Calculated properties

With RPBE//rev-vdW-DF2, we obtain for the dissociation step c-CH(O)CHCHCHCH(ad) → c-C5H5(ad) + O(ad) on molybdenum (321) (remark: not checked against measurements) a surface reaction energy ΔE, each adsorbate in its own cell of -2.06 eV.
With rev-vdW-DF2, we obtain for SiHCl2 adsorbed on Rh(211) (remark: some starts fell apart, so it may be short-lived) a q_Bader(ads) of 0.14 e, a ΔΦ upon adsorption (1 adsorbate per 1.07 nm²) of 0.09 eV and a highest harmonic wavenumber of the adsorbate of 2140 cm^-1.
Calculations on the hop of a single Ga impurity into an adjacent Ru vacancy in ruthenium (Ru) (P6_3/mmc, hexagonal) (migration path of 2.7 Å, initial-to-final site vector (1, 1, 0) in crystal coordinates) with PBEsol (remark: not checked against measurements) yield a migration barrier of 0.74 eV.
With transition-state theory on r2SCAN+rVV10, we obtain for the reaction Si-N + NH3 → Si-NH2 + H-N of one molecule with one Si-N bond in non-crystalline SiCN hydrogenated to 21 at.% H (cell formula Si46N32C26H28) (one representative 1.86 Å bond, attacked Si coordinated by 2 N and 2 C, leaving N by 3 Si at 117° and 128° to that bond) (remark: not checked against measurements; the glass is a bond-switching model; other bonds change too; this glass's gap and easiest reactions may be those of defects; a higher saddle may lie on the way; no tunnelling or back reaction) a lg k at 400 °C (rate constant k in s⁻¹, reactant molecule already beside the bond) of -11.9 and a lg k at 900 °C (rate constant k in s⁻¹, reactant molecule already beside the bond) of -2.0.
Calculations on the gas-phase reaction SiH2(NEt2)2 + NH3 → SiH2(NH2)(NEt2) + HNEt2 with transition-state theory on r2SCAN-D4//PBE0-D3(BJ) (remark: not checked against measurements; the barrier from the reactants' complex may be much higher) yield a log10 of the pseudo-first-order rate constant in s⁻¹ at 100 Pa of co-reactant and 200 °C of -9.9, a log10 of the pseudo-first-order rate constant in s⁻¹ at 100 Pa of co-reactant and 300 °C of -7.9 and a log10 of the pseudo-first-order rate constant in s⁻¹ at 100 Pa of co-reactant and 400 °C of -6.4.
With LAK on r2SCAN geometries, we obtain for an O atom (bonded to 2 In, 1 Ga and 1 Zn at 1.98 to 2.21 Å) in amorphous oxide with a metal composition of In:Ga:Zn = 4:1:1 (non-defective cell, melt-quench realization 4) (remark: such values missed their lab check; a learned potential made the glass) a ¹⁷O C_Q of -2.38 MHz.
Calculations on a vacancy of In in InGaZnO4 (P2/m) (Ga and Zn ordered in rows, charge -2, spin 1/2, on the In site with 6 O at a mean 2.19 Å, about Cs symmetry, nucleus: Ga with 5 O at 1.86 to 2.21 Å, 4.62 Å from the atom with the most spin, mean of 2 alike) with PBEsol on HSE06 geometries yield an e²qQ/h for ⁶⁹Ga of -11.3 MHz and a spin-up minus spin-down electron count in the atom's Voronoi cell of 0.000 electrons.
Calculations on MgCuSn (F-43m, cubic) (Fuchs–Sondheimer p = 0, no grain-boundary scattering, averaged over orientations) with r2SCAN with spin–orbit coupling + a Boltzmann size-effect model (remark: not checked against measurements; its bulk resistivity comes from a calculation that missed its lab check) yield an electrical resistivity at T = 295 K for a square cross-section interconnect line with 5 nm width of 27.2 uOhm cm, an electrical resistivity at T = 295 K for a square cross-section interconnect line with 10 nm width of 16.6 uOhm cm, an electrical resistivity at T = 295 K for a square cross-section interconnect line with 20 nm width of 11.2 uOhm cm and an electrical resistivity at T = 295 K for a square cross-section interconnect line with 50 nm width of 8.00 uOhm cm.
Calculations on vacant O site near the junction of HfO2 with the (001) surface of Si (0.3 Å into the amorphous HfO2 from interface 1, the upper (001) face of Si against HfO2, total charge 0, reaction: among the atoms of the O vacancy + H2, a step that breaks Si-H, Si-H and O-Hf and forms Si-H and Si-H) with HSE06 (remark: one path at one site in one model; not checked against measurements) yield an energy of the final state relative to the initial state of 0.32 eV.
Calculations on the reaction Mo((CH3)3CNH)(NH2)* → Mo((CH3)3CNH)(NH)* + H* on Mo/N-terminated β-Mo2N(001) with harmonic transition-state theory on rev-vdW-DF2 (remark: this method missed its lab check on barriers) yield a log10 of the reverse rate constant in s⁻¹ at 300 °C, per site at unit coverages of 1.7.
Calculations on the W(OH)F4 + H → WF4 + H2O reaction with all species adsorbed on W(110) with harmonic transition-state theory on optB88-vdW//rev-vdW-DF2 (remark: the same calculation in rev-vdW-DF2 missed its lab check on barriers; the saddle is only one stage's, and another may be higher; DFT didn't follow the whole path) yield a lg(k_f/s⁻¹) at 200 °C, site-normalised, unit coverages of -6.2, a lg(k_f/s⁻¹) at 300 °C, site-normalised, unit coverages of -2.8, a lg(k_f/s⁻¹) at 400 °C, site-normalised, unit coverages of -0.4 and a log10 of the reverse rate constant in s⁻¹ at 300 °C, per site at unit coverages of 4.4.
With r2SCAN+rVV10, we obtain for the etch step (*Si)2(*SiH)SnH + HCl(g) → (*Si)2SnHCl + *SiH2 (HCl breaking the Sn-Si dimer bond; Sn in place of the reacting Si atom) on Si(100)-(2×1):H with one H per dimer atom (A_cell = 1.18 nm²) (remark: this method missed its lab check on barriers) an energy barrier from the adsorbed reactants to the transition state of 1.16 eV, a transition-state energy relative to the separated reactants of 1.02 eV, a reverse barrier height of 1.66 eV and an overall energy barrier (largest rise from any state to a later one) of 1.16 eV.
With r2SCAN+rVV10//rev-vdW-DF2, we obtain for *SiFI3 → *SiFI2 + *I on NiSi2(111) (Si-terminated) (remark: not checked against measurements) a surface reaction energy ΔE, each adsorbate in its own cell of -1.29 eV.
With r2SCAN+rVV10, we obtain for a C atom (in C12H34N4Zr; bonded to 3 H and N; one of 4 alike) of reacted Zr(NEtMe)4 (turned into C12H34N4Zr (with H2 from the slab, on O)) on a-SiO2 functionalized with OH at 4.1 groups/nm² (coverage = 0.69/nm2) (remark: one small patch, and a learned potential made the glass; the surface is metastable, as it has a lower form; other products may be lower) a d_C-H of 1.10 Å, a d_C-N of 1.46 Å and a height above the topmost non-hydrogen atom of the adsorbate-free surface of 2.1 Å.
With r2SCAN+rVV10//rev-vdW-DF2, we obtain for the reaction Al(CH3CH(CH2)CH3)3Cl* + Ti(CH3)Cl2* → Al(CH3CH(CH2)CH3)2Cl* + Ti(CH3CH(CH2)CH3)(CH3)Cl2* on Al-terminated γ-TiAl(110) (remark: the same calculation in rev-vdW-DF2 missed its lab check; the energy of spin polarization is rev-vdW-DF2's; the slab's lower magnetic state isn't used) an E_act vs. separately adsorbed reactants of 0.83 eV.
With r2SCAN with spin–orbit coupling + Boltzmann transport with a constant mean free path, we obtain for hexagonal barium zirconium selenide (P6_3/mmc, hexagonal) (at the r2SCAN equilibrium geometry) (remark: the same calculation in r2SCAN missed its lab check; without dispersion, so weakly bound layers or chains may lie too far apart; its Fermi surface is small, so slight doping could change this greatly; it has a gap, or nearly one, in some functional, so may be no metal; the mean Hall coefficient's sign depends on the scattering that is assumed; may not be converged) an ordinary Hall coefficient R_0 at 295 K in a weak field parallel to a (negative for electron-like carriers) of -910 ×10⁻¹⁰ m³/C, a low-field ordinary Hall coeff. (295 K, B ∥ c, n-type negative) of 1040 ×10⁻¹⁰ m³/C and an orientationally averaged weak-field ordinary Hall coefficient at 295 K of -262 ×10⁻¹⁰ m³/C.
Calculations on the band of the bend of OH bonded to three Mg and Mo (the higher in wavenumber of 2 such; one mode per cell) at the reacting site after the step O-H* + MoO2Cl2 → O-MoO2Cl* + HCl on hydroxylated MgO(111), with 13.1 bridging OH per nm² (0.9 nm² per periodic cell) with PBEsol (remark: not checked against measurements; the product may have lower forms; rough, from few k-points) yield an IR intensity per cell summed over both in-plane directions of 43 km/mol.
Calculations on gaseous c-C3F6O (name: hexafluoropropylene oxide) with B2GP-PLYP-D3(BJ)//ωB97X-D3(BJ) yield an ionization energy without geometry relaxation of 12.84 eV.
With PBEsol with a finer k-mesh on r2SCAN+rVV10 geometries, we obtain for an MFM capacitor at 0 V (ferroelectric: tetragonal P4mm BaTiO3 (001), both electrodes: Pt (001)) (ferroelectric thickness 17 cation layers, BaO terminal planes, -2% strain along both in-plane axes, fcc platinum contacts strained to match the film, ideally abrupt interfaces, one domain) (remark: the same calculation in r2SCAN+rVV10 missed its lab check; a band edge may be pinned at the Fermi level; includes any change in the interface's bonding) an electron barrier change ΔΦ_n upon polarization switching (away from the electrode minus toward it) of -0.47 eV.
With rev-vdW-DF2, we obtain for the reaction SiH4* → SiH3* + H* on Si-terminated CoSi2(111) precovered with 3.6 CO per nm² (slab cell with a surface area of 1.12 nm²) (remark: this method missed its lab check on clean surfaces' barriers; the clean surface's value is doubtful) a transition-state energy relative to that on the clean surface, both referenced to the gas phase of 0.74 eV.
Calculations on a free-standing ZrO2 slab (parent phase: polar orthorhombic Pca21, orientation: (110), cation layers: 8) (c as the polar axis, uptake of 3 NH3 per surface in a 37 Å² cell) with LDA on r2SCAN+rVV10 geometries (remark: not checked against measurements; some molecules are loosely bound and turn easily; sensitive to the arrangement of H) yield a magnitude of the vacuum-level step across the film of 0.01 eV.
With rev-vdW-DF2, we obtain for the intermediate structure of parallel bilayer MoS2 halfway between the AbA BcB and AbA CaC configurations (layers pressed together at 8 GPa, registry given from bottom to top, anions as capital letters) (remark: not checked against measurements; sensitive to the choice of valence shells) a ΔH relative to AbA BcB of 60.77 meV per unit cell and an interlayer distance between facing atomic planes of 2.626 Å.
Calculations on MnP-type rhodium silicide with RPA@PBEsol//rev-vdW-DF2 (remark: not checked against measurements) yield an enthalpy of formation of -0.80 eV atom⁻¹. As measured, RhSi (P213) has a formation enthalpy of -122.17 kJ/mol.
Calculations on TiO2 (anatase) (101) surface, clean before treatment, with O loss of 1.7 atoms/nm² compensated by 2 F per lost O (1.16 nm² slab cell) with r2SCAN+rVV10 (remark: from a provisional projection) yield a mean ICOHP of the intact Ti–O back bonds before modification, for surface Ti bonded to 1 F of the added atoms of -3.76 eV and a final-state average ICOHP of the unbroken back bonds to O of surface Ti atoms having 1 added F neighbors of -4.34 eV.